Within transition-state theory on rev-vdW-DF2//r2SCAN+rVV10, the reaction Mo(CO)6 → Mo(CO)5* + CO on a-SiO2 with 4.1 F/nm² (supercell area 1.45 nm², p_gas = 10 Pa) (remark: this method missed its lab check on sticking probabilities; one patch of a glass that a learned potential made; the saddle may be that of another motion; the slab has a lower form) is found to have a log10 of the net rate per site in s⁻¹, ignoring competing reactions (150 °C) of -12.8, a log10 of the net rate per site in s⁻¹, ignoring competing reactions (250 °C) of -10.1, a log10 of the net rate per site in s⁻¹, ignoring competing reactions (350 °C) of -8.3 and a log10 of the net rate per site in s⁻¹, ignoring competing reactions (450 °C) of -7.0.